Calculated properties

At the MACE-MPA-0 (machine-learned potential) level, magnesium hafnium arsenide (MgHf<sub>3</sub>As<sub>4</sub>) (Pm-3m) shows a K<sub>0</sub> of 109 GPa. At the rVV10 level, VTi2S3Se3 (P3m1) shows a K<sub>0</sub> of 40 GPa. At the SevenNet-0 (machine-learned potential) level, intermetallic Hf<sub>2</sub>PtNi (Amm2) shows a K<sub>0</sub> of 167 GPa. At the PBEsol level, TaNb2C2 (R-3m) shows a K<sub>0</sub> of 266 GPa.